DFT results

PBEsol run on rhombohedral Sr3Au2 [R-3, rhombohedral], +1.12% shear strain between [0001] and [11-20] finished: DOS within ~0.4 eV of EF = 0.633 states/eV per atom, energy relative to the unstrained structure = 0.182 meV/atom, shearing stress (τ) = 0.165 GPa
vdW-DF-cx run on monoclinic CoPtNi6Si8 [Pm, monoclinic] finished: DOS within ~0.4 eV of EF = 0.278 states/eV per atom
r2SCAN run on TiHf2NbO8 [Cmm2] finished: DOS within ~0.4 eV of EF = 0.255 states/eV per atom, spin polarisation of the electronic states near the Fermi level = 74.58 %, maximum site-projected spin moment = 0.590 μB
LDA+SOC run on orthorhombic Nb3Ru2Al7 [Fmmm, orthorhombic], -1% biaxial strain in the (100) plane finished: DOS within ~0.4 eV of EF = 0.703 states/eV per atom
PBEsol run on hexagonal ordered V5Sn1.5Si1.5 [P-62m, hexagonal], -3.6% biaxial strain in the (10-10) plane finished: DOS within ~0.4 eV of EF = 0.778 states/eV per atom, energy relative to the unstrained structure = 19.41 meV/atom, ⟨σ∥⟩ (tension positive) = -8.425 GPa
WC run on hexagonal MoFeCo2P2 [P-62m, hexagonal], +3% uniaxial strain along [0001] finished: DOS within ~0.4 eV of EF = 0.775 states/eV per atom, spin polarisation of the electronic states near the Fermi level = -16.22 %, maximum site-projected spin moment = 1.837 μB
PBEsol run on monoclinic Ti4FeS8 [C2/m, monoclinic], at 10 GPa finished: DOS within ~0.4 eV of EF = 0.416 states/eV per atom
PBE+D4 run on Cu2SbI [P3m1] finished: DOS within ~0.4 eV of EF = 0.299 states/eV per atom
r2SCAN run on WSe3 [P6/mmm] finished: DOS within ~0.4 eV of EF = 0.668 states/eV per atom
LDA run on Cu2CoSiS4 [I-42m], at 2.5 GPa finished: DOS within ~0.4 eV of EF = 0.461 states/eV per atom, maximum site-projected spin moment = 1.793 μB
optB88-vdW run on orthorhombic InAgO [Pma2, orthorhombic] finished: DOS within ~0.4 eV of EF = 0.126 states/eV per atom
PBE run on zinc-blende tin antimonide finished: DOS within ~0.4 eV of EF = 0.784 states/eV per atom, relative energy vs. the P-6m2 polymorph = 51.90 meV/atom
PBEsol run on orthorhombic TiMoCo2Si2 [Pmn21, orthorhombic] finished: DOS within ~0.4 eV of EF = 0.657 states/eV per atom
LDA run on TaNbMo2Co12 [P-6m2], +1% biaxial strain in the (0001) plane finished: DOS within ~0.4 eV of EF = 1.026 states/eV per atom, maximum site-projected spin moment = 0.002 μB
rSCAN run on orthorhombic Zr5TiN6 [Pmmm, orthorhombic] finished: DOS within ~0.4 eV of EF = 0.349 states/eV per atom
LDA run on Pb3SiS8 [R-3m], -0.8% biaxial strain in the (0001) plane finished: DOS within ~0.4 eV of EF = 0.334 states/eV per atom, energy relative to the unstrained structure = 0.599 meV/atom, ⟨σ∥⟩ (tension positive) = -0.469 GPa
PW91 run on tetragonal RbFe2Bi2 [I4/mmm, tetragonal], spins ferromagnetic finished: DOS within ~0.4 eV of EF = 0.519 states/eV per atom, spin polarisation of the electronic states near the Fermi level = 0.04 %, maximum site-projected spin moment = 2.255 μB
vdW-DF2 run on triclinic ordered Ta0.5Nb0.5WS4 [P1, triclinic], -1% biaxial strain in the (100) plane (remark: doubtful: the average over energy may be far from the value at the Fermi level itself, and can even change the other way) finished: DOS within ~0.4 eV of EF = 0.421 states/eV per atom
PW91 run on orthorhombic Ti8CN3 [C222, orthorhombic] finished: DOS within ~0.4 eV of EF = 0.516 states/eV per atom
r2SCAN run on As3Ga3N4Sb2 [P3m1], at 2 GPa finished: DOS within ~0.4 eV of EF = 0.318 states/eV per atom
PBEsol run on TiZr2TaSe8 [C2/m] (remark: doubtful: the average over energy may be far from the value at the Fermi level itself, and can even change the other way) finished: DOS within ~0.4 eV of EF = 0.358 states/eV per atom
PBE run on monoclinic Ti2PtNiSi2 [P21/m, monoclinic] finished: DOS within ~0.4 eV of EF = 0.508 states/eV per atom
PBE run on monoclinic ordered Hf0.125Ti0.875Si0.875Ge0.125 [Pm, monoclinic], +1.5% biaxial strain in the (001) plane finished: DOS within ~0.4 eV of EF = 0.424 states/eV per atom
PBE run on tetragonal MnFe2Ni9 [P4/mmm, tetragonal], +1% biaxial strain in the (001) plane, other dimensions held finished: DOS within ~0.4 eV of EF = 0.814 states/eV per atom, spin polarisation of the electronic states near the Fermi level = -36.35 %, maximum site-projected spin moment = 3.218 μB
LDA run on monoclinic Ta5MoC6 [C2/m, monoclinic] finished: DOS within ~0.4 eV of EF = 0.352 states/eV per atom
LAK run on RhBi2 [P21/c], -1.5% biaxial strain in the (001) plane finished: DOS within ~0.4 eV of EF = 0.285 states/eV per atom
r2SCAN run on monoclinic Nb8CN7 [C2/m, monoclinic], +1% uniaxial strain along [100], other dimensions held finished: DOS within ~0.4 eV of EF = 0.269 states/eV per atom, energy relative to the unstrained structure = 1.850 meV/atom, applied uniaxial stress (σ > 0 for tension) = 5.784 GPa
TPSS run on Ni2SnBi [P-6m2], at 16 GPa finished: DOS within ~0.4 eV of EF = 0.463 states/eV per atom
r2SCAN run on trigonal Al3NAsSb [P3m1, trigonal], on the lattice of Ga3NAsSb finished: DOS within ~0.4 eV of EF = 0.114 states/eV per atom
PBEsol run on hexagonal NbVN2 [P-6, hexagonal] finished: DOS within ~0.4 eV of EF = 0.176 states/eV per atom
PBE run on orthorhombic Nb2P5 [Pnma, orthorhombic], +0.5% biaxial strain in the (001) plane finished: DOS within ~0.4 eV of EF = 0.361 states/eV per atom, energy relative to the unstrained structure = 0.713 meV/atom, ⟨σ∥⟩ (tension positive) = 1.512 GPa
r²SCAN+D3(BJ) run on rock-salt ZnTe [Fm-3m] finished: DOS within ~0.4 eV of EF = 0.358 states/eV per atom